Simulation summary

DFT-PBE predicts that ceria (CeO2) in Fm-3m (uniaxial strain ∥ [111]: +4.5%) has an energy relative to the unstrained cell of 9.895 meV/atom and a uniaxial stress, positive in tension of 5.174 GPa. DFT-PBEsol gives ZrSi3Ge4 in P3m1 an energy of formation of 0.21 eV per atom. DFT-PBEsol gives Cs6CuAgO2 in P-6m2 (remark: doubtful) a hole mass (harmonic mean over directions) of 1.492 m_e. DFT-PBE predicts that CrMn2Te3 (chromium manganese telluride) in C2/m has a net moment of 0.12 μB per atom. PET-MAD-S 1.6 (machine-learned potential) predicts that the Y-Cd-Sn compound YCdSn2 in Amm2 (remark: without LO-TO splitting) has a top optical phonon of 183 cm⁻¹. DFT-PBEsol predicts that MnFe2Ni9 in P-3m1 (+3% biaxial strain in the (0001) plane) has a strain normal to the (0001) plane of -1.672 %. DFT (r2SCAN) predicts that ordered Ge0.5Si0.5O2 in P2_1 (biaxially strained by -1.5% in the (001) plane) has an energy relative to the unstrained cell of 1.133 meV/atom and a mean in-plane stress, positive in tension of -0.864 GPa. SevenNet-0 (machine-learned potential) gives an ultrathin sheet of HfSnSe4 (hafnium tin selenide) (+2% uniaxial strain along the shortest lattice vector, other dimensions fixed) an energy relative to the unstrained cell of 2.214 meV/atom and a uniaxial stress, positive in tension of 0.821 N/m. PW91 gives SiO2 in C2/c (uniaxial strain ∥ [001]: -0.8%) (remark: doubtful) a hole mass (harmonic mean over directions) of 2.961 m_e. DFT (r2SCAN) predicts that alpha-NaCoO2 (uniaxial strain ∥ [1-100]: +2.4%) (remark: doubtful) has an energy relative to the unstrained cell of 5.046 meV/atom. SevenNet-0 (machine-learned potential) predicts that B2 VMn (applied [001]–[110] shear of +3.6%) has an energy relative to the unstrained cell of -0.442 meV/atom and a shear stress of -0.366 GPa. PBE+D3(BJ) predicts that Cu2Sb2Te5 in P-3m1 has a lattice constant a of 4.035 Å, a lattice constant c of 16.27 Å, a density of 7.299 g/cm³ and a mean distance to the nearest neighbour of 2.842 Å. When unstrained TbCoGa5 (HoCoGa5 type, P4/mmm) is measured, a = 4.217, c = 6.809 Å. DFT-PBE predicts that the Tb-Co-Ga compound TbCoGa5 in P4/mmm (biaxially strained by +1.2% in the (100) plane) has a lattice constant c of 6.882 Å, a density of 7.569 g/cm³, a mean distance to the nearest neighbour of 2.636 Å, a shortest distance from Co to its first shell of neighbours of 2.477 Å, a longest distance from Co to its first shell of neighbours of 2.508 Å and a strain normal to the (100) plane of -0.550 %. PBE+D3(BJ) gives MgSnO2 (magnesium tin oxide) in P4mm (remark: doubtful) a hole mass (harmonic mean over directions) of 1.691 m_e. PET-MAD-S 1.6+D3(BJ) (machine-learned potential) predicts that HfSn3S7Se in P3m1 (remark: without LO-TO splitting) has a top optical phonon of 370 cm⁻¹. DFT (r2SCAN) predicts that Cs2Tl2Br3Cl3 in Fmm2 (uniaxial strain ∥ [010]: -0.8%) has a longest distance from Cl to its first shell of neighbours of 2.980 Å and a mean transverse strain of 0.142 %. MACE-MPA-0 (machine-learned potential) predicts that the Mn-Pt-Ni-Ga compound MnPtNiGa in F-43m has a volume of 13.8 Å³ per atom. DFT-PBEsol gives Al4NPSb2 in R3m a density of 3.799 g/cm³, a mean distance to the nearest neighbour of 2.307 Å, a lattice constant a of 3.897 Å, a lattice constant c of 39.53 Å and a mean distance from the Al site to its first shell of neighbours of 2.398 Å. DFT-PBEsol predicts that InNbO2S2 in P2_1 (biaxially strained by +1.6% in the (001) plane) has an energy relative to the unstrained cell of 3.689 meV/atom and a mean in-plane stress, positive in tension of 2.517 GPa. rVV10 predicts that GeBi2S2Te2 in R3m (at 1.5 GPa) has a volume of 28.0 Å³ per atom. MACE-MPA-0 (machine-learned potential) gives PdTe2 (palladium telluride) in Pa-3 (at 1 GPa) a lowest optical phonon at the zone centre (negative if imaginary) of 41.66 cm⁻¹. DFT-PBEsol gives the Ti-Mn-Ga compound TiMnGa2 in Cmmm a longest distance from Ga to its first shell of neighbours of 2.768 Å. In experiments on LiNbO3 (R3c), the band gap is 4.0 eV (approximate). PBE0@PBE gives trigonal LiNbO3 a calculated band gap of 6.15 eV. GFN1-xTB (tight binding) gives an ultrathin sheet of Ge a density of states within about 0.2 eV of the Fermi level of 0.086 states/eV per atom and a mean in-plane Young's modulus of the sheet of 48.45 N/m.